First-principles data

DFT-PBEsol predicts that CoNbTi2 (P4/mmm, No. 123) (remark: without LO-TO splitting) has a highest phonon wavenumber at q = 0 (without LO–TO splitting) of 284 cm^-1.
DFT (LDA) predicts that a slab model of the (100) surface of Mo4Nb3W4 (thickness ≈ 14 Å, indices referred to the ordered cell, Ta substituted for the outermost W) has a WF of 4.1 eV.